Calculated properties

At the DFT-r2SCAN level, Zr₆CCl₁₄ in Cmce, #64 shows a gap slope with pressure of -12.1 meV/GPa, a calculated gap slope with log volume of 0.29 eV, a calculated least direct gap slope with log volume of 0.09 eV and a hydrostatic bulk modulus of 24.0 GPa. According to r2SCAN+U+rVV10, C₄H₆MnO₆ in P2₁2₁2₁, #19 has an energy above hull of 117 meV/atom and a density of 2.15 g/cm³. At the DFT-r2SCAN level, NbNi₄Ga in C2/m, #12 shows a mean interband ε2 from 800 to 2500 nm of 38. At the DFT-r2SCAN level, Mg5Pd2Sn4 in Pbam shows a mean Bader basin volume (Mg) of 6.6 Å³, a mean Bader basin volume (Pd) of 28.2 Å³ and a mean Bader basin volume (Sn) of 34.2 Å³. At the DFT-r2SCAN level, Zn₂(OH)₃Cl in Pnma, #62 shows a nearest neighbours (O–H) of 0.97 Å, a nearest neighbours (Zn–O) of 2.05 Å and a nearest neighbours (H–Cl) of 2.27 Å. According to r2SCAN+U, Fe₂PtO₆ in Pnnm, #58 has an electrons per atom (filled shells, Fe 3d) of 5.6, a band centre from the Fermi level (filled shells, Fe 3d) of -5.86 eV, an electrons per atom (filled shells, Pt 5d) of 7.3, a band centre from the Fermi level (filled shells, Pt 5d) of -4.53 eV, an electrons per atom (filled shells, O 2p) of 4.9 and a band centre from the Fermi level (filled shells, O 2p) of -3.46 eV. According to DFT-r2SCAN, CuGa₅ in I4/mcm, #140 has a volume of 17 Å³/atom. At the DFT-r2SCAN level, Ti₇Al in Fm3̄m, #225 shows an interband ε2 (3 eV) of 16 and an interband ε2 (5 eV) of 7.9. According to DFT-r2SCAN, indium trihydroxide in R3̄, #148 has an electrons per atom (filled shells, In 5s) of 0.6, a band centre from the valence band top (filled shells, In 5s) of -4.92 eV, an electrons per atom (filled shells, In 5p) of 0.7, a band centre from the valence band top (filled shells, In 5p) of -3.10 eV, an electrons per atom (filled shells, O 2p) of 5.0 and a band centre from the valence band top (filled shells, O 2p) of -2.40 eV. According to r2SCAN+rVV10, C₁₂H₈O₁₀P₂W₂ in P1̄, #2 has a bulk over shear modulus of 1.89, a longitudinal sound speed of 2.71 km/s, a transverse sound speed of 1.51 km/s, a mean sound speed of 1.68 km/s, a Debye temperature of 210 K and a minimum lattice thermal conductivity of 0.56 W/(m K). At the r2SCAN+U level, Ba₃MnFe₂O₈ in P3̄m1, #164 shows an electrons per atom (filled shells, O 2p) of 5.2 and a band centre from the valence band top (filled shells, O 2p) of -2.29 eV. At the r2SCAN+rVV10 level, LuSeI in Pmmn shows an electrons per atom (filled shells, Lu 5d) of 1.9, an electrons per atom (filled shells, Lu 4f) of 14, a band centre from the valence band top (filled shells, Lu 4f) of -4.30 eV, an electrons per atom (filled shells, Se 4p) of 4.7, a band centre from the valence band top (filled shells, Se 4p) of -2.01 eV and an electrons per atom (filled shells, I 5p) of 5.3. At the DFT-r2SCAN level, NaH2As3O9 in P-1 shows an elastic constant (C11) of 131 GPa, an elastic constant (C12) of 20.7 GPa, an elastic constant (C13) of 26.7 GPa, an elastic constant (C22) of 83.7 GPa, an elastic constant (C23) of 13.4 GPa and an elastic constant (C33) of 66.2 GPa. At the DFT-HSE06 level, Mg2InIrO6 in R3 shows a calculated least direct gap of 1.55 eV. According to r2SCAN+rVV10, Rb₃Pb₂NpTe₆ in C2/m, #12 has a states at Fermi level with spin-orbit coupling of 0.45 per eV per atom. According to r2SCAN shifted to the HSE06 gap, RaZrO3 in Pm-3m has a refractive index at long wavelengths of 2.06, an electronic permittivity of 4.23, a refractive index at 589 nm of 2.10, a Abbe number of 37, an onset of direct absorption at 1 per μm of 4.87 eV and a calculated onset above band gap of 0.18 eV. According to DFT-r2SCAN, Nb₄GeC₂Sb in P6̄m2, #187 has a volume of 15 Å³/atom. According to DFT-r2SCAN, La₂Mg₄NiPd in Amm2, #38 has a nearest neighbours (Mg–Ni) of 2.76 Å, a nearest neighbours (Mg–Pd) of 2.81 Å, a nearest neighbours (La–Ni) of 2.86 Å and a nearest neighbours (La–Pd) of 2.91 Å. According to DFT-r2SCAN, LiAlS2 in Pna21 has an energy above hull of 0.0 meV/atom, a cohesive energy of 4.24 eV/atom and a density of 2.05 g/cm³. At the DFT-r2SCAN level, CaMgPtSn in Amm2 shows a permittivity at 633 nm (ε1) of -1.1 and a permittivity at 633 nm (ε2) of 16. According to DFT-r2SCAN, tin-119 Mössbauer spectra of MnNi₁₂Sn₃ in P4/mmm, #123 has a mean isomer shift against CaSnO3 or SnO2 of 1.39 mm/s. At the r2SCAN+rVV10 shifted to the HSE06 gap level, xenon(IV) fluoride in P2₁/c, #14 shows a refractive index at 589 nm (along b) of 1.56, a refractive index at 589 nm (at 16° from a) of 1.85 and a refractive index at 589 nm (at 15° from c) of 1.96. According to DFT-r2SCAN, YCu5In7 in Imm2 has a reflectance (450 nm) of 70 %, a reflectance (550 nm) of 71 %, a reflectance (633 nm) of 71 % and a reflectance (650 nm) of 71 %. According to DFT-r2SCAN, SrZnOTe in Cmc2₁, #36 has an electron density of states mass of 0.23 m_e, an effective density of conduction states at 300 K of 2.8e+18 per cm³, a distance to the next conduction band of 0.72 eV, a hole mass of 0.47 m_e, a hole density of states mass of 0.80 m_e and an effective density of valence states at 300 K of 1.8e+19 per cm³. According to r2SCAN+rVV10, ordered Sr₀.₅Ca₀.₅SnP in P4mm, #99 has an electrons per atom (filled shells, Sn 5s) of 1.5, a band centre from the Fermi level (filled shells, Sn 5s) of -7.39 eV, an electrons per atom (filled shells, Sn 5p) of 2.5, an electrons per atom (filled shells, P 3p) of 4.5 and a band centre from the Fermi level (filled shells, P 3p) of -2.13 eV. According to r2SCAN+rVV10, C₂₈H₁₈Cl₆ in P1̄, #2 has a shear modulus of 4.2 GPa, a Young's modulus of 11.4 GPa, a Poisson ratio of 0.34, a density of 1.59 g/cm³, a hydrostatic bulk modulus of 11.4 GPa and a universal anisotropy index of 6.7. According to DFT-r2SCAN, HfNbGeC in P3̄m1, #164 has a unscreened plasma energy of free electrons of 4.27 eV, a least unscreened plasma energy over polarisations of 3.24 eV, a lowest plasmon of 20.50 eV, a sunlight absorbed by an opaque piece of 44 %, a daylight through a 10 nm film of 23 % and a width of hyperbolic range of 0.00 eV. At the r2SCAN+rVV10 shifted to the HSE06 gap level, Zn₂IrBr₈ in C2/m, #12 shows a refractive index at 589 nm (at 22° from a) of 0.98, a refractive index at 589 nm (along b) of 1.65 and a refractive index at 589 nm (at 21° from c) of 2.11. According to DFT-r2SCAN, ZrNiCd in Cmcm has a volume of 18 Å³/atom. According to DFT-r2SCAN, LaMgNiIn₃ in Pmma, #51 has a bulk modulus of 69 GPa. At the r2SCAN+U level, CrMoF₅ in P2₁/c, #14 shows an elastic constant (C46) of 10.1 GPa. At the DFT-r2SCAN level, CaScMg₂Pd₄ in R3̄m, #166 shows an elastic constant (C11) of 138 GPa, an elastic constant (C12) of 71.4 GPa, an elastic constant (C13) of 60.6 GPa, an elastic constant (C33) of 77.0 GPa, an elastic constant (C44) of 25.8 GPa and an elastic constant (C14) of -11.6 GPa.